Crystal; System; Method; Remark; Activation energy from the adsorbed reactant [eV]
reaction cyclo[C(CH2CH3)(O)CHCHCHCHCH]* → PhEt* + O* on Mo(321); PhEt: ethylbenzene; r2SCAN+rVV10//rev-vdW-DF2; the same calculation in rev-vdW-DF2 missed its lab check; 0.34